Simulation summary

At the DFT-HSE06 level, SrAlGeH in P3m1 shows a magnetization M of 0.0 μB/atom.
According to DFT-r2SCAN, hexagonal La₃NiPt₄ in P6̄, hexagonal has a V/N of 22 A^3/atom.
At the a learned potential, on slabs that it relaxed and DFT didn't level, trigonal CF₄MgZr₂ in P3̄m1, trigonal shows an average surface energy of the equilibrium crystal shape from slabs relaxed with a machine-learned potential rather than DFT of 0.27 J m-2, a surface area share of the dominant form in the equilibrium morphology (slabs relaxed by ML potential, not DFT) of 85 %, a Wulff shape flatness (MLIP-relaxed slabs, no DFT relaxation) of 11.54, a Wulff shape elongation (MLIP-relaxed slabs, no DFT relaxation) of 1 and an equilibrium morphology sphericity (slabs optimised by ML potential, not by DFT) of 0.40.
According to r2SCAN, averaged at 300 K, InGaS3 in R3m has an average effective mass of holes of 1.69 m_0.
According to Boltzmann transport with scattering in proportion to the density of states (r2SCAN's bands fitted to HSE06's, with spin-orbit coupling), trigonal Cl₂SiY₂ in P3̄m1, trigonal (temperature: 300, bands: hse06, doping: 20) has a thermopower at room temperature for electron doping of 10²⁰ cm⁻³ in the DOS scattering model of -82 μV K⁻¹ and a thermoelectric power for 10²⁰ holes/cm³ at room temperature in the DOS scattering model of 173 μV K⁻¹.
According to DFT-PBEsol, 211 MAX phase AlCTi₂ has a V/N of 14 A^3/atom.
According to r2SCAN's bands fitted to HSE06's (with spin-orbit coupling), tetragonal H₄PtSr₂ in I4/mmm, tetragonal has an E_g used (HSE06+SOC, < 0 for band overlap) of 1.24 eV.
According to DFT-r2SCAN, rhombohedral Lu₂NO in R3̄m, rhombohedral has a V/N of 13 A^3/atom.
At the r2SCAN+D4 level, trigonal BrCd₂Cl₄Li in P3m1, trigonal shows a min. optical phonon freq. (Γ point) of 18 cm⁻¹, a highest zone-centre phonon wavenumber with the longitudinal-optical (LO) correction of 457 cm⁻¹ and a smallest principal static dielectric constant of 6.47.
According to r2SCAN+rVV10, an upper bound, NbI2Cl3 in P-1 has an energy gain from the polar distortion of 0.0 meV/atom and an energy barrier for polarization reversal of 0.0 meV/atom.
According to DFT-HSE06, tetragonal O₄SiTl₄ in I4₁/a, tetragonal has a V/N of 25 A^3/atom.
According to r2SCAN+rVV10, Sr3ScSbSe3 in P4/mmm has an E_compound − E_competing phases of 96 meV/atom.